Simulation summary

Ag₄BiSb₃Sr₂ [P-4m2, no. 115] was studied in r2SCAN+rVV10, where its ρλ product along the least favorable axis equals 189 ×10⁻¹⁶ Ω m².

C₉H₁₄GdN₃O₁₀ [P-1, no. 2] was studied in r2SCAN+rVV10, where its 2p-projected electron count per N site in the occupied bands equals 3.7, its centre of gravity of the occupied N 2p states with respect to the top of the valence band equals -4.80 eV, its 1s-projected electron count per H site in the occupied bands equals 0.6, its centre of gravity of the occupied H 1s states with respect to the top of the valence band equals -5.12 eV, its 5d-projected electron count per Gd site in the occupied bands equals 1.1 and its centre of gravity of the occupied Gd 5d states with respect to the top of the valence band equals -3.35 eV.

Within r2SCAN, NiPd₄Rh [C2/m, no. 12] (remark: metallic, and in good metals electrons carry most of the heat) is found to have a bulk/shear modulus ratio of 2.59, a longitudinal acoustic velocity of 5.00 km/s, a transverse elastic wave velocity vt of 2.53 km/s, an average elastic wave velocity vm of 2.83 km/s, a Debye temperature TD of 348 K and a minimum lattice thermal conductivity of 0.95 W/mK.

C₆H₈CuIN₂ [P2₁/c, no. 14] was studied in r2SCAN+rVV10, where its mean Bader basin volume V_Bader of N equals 12.7 Å^3, its mean Bader basin volume V_Bader of H equals 5.7 Å^3, its mean Bader basin volume V_Bader of Cu equals 14.0 Å^3, its mean Bader basin volume V_Bader of C equals 10.1 Å^3 and its mean Bader basin volume V_Bader of I equals 46.4 Å^3.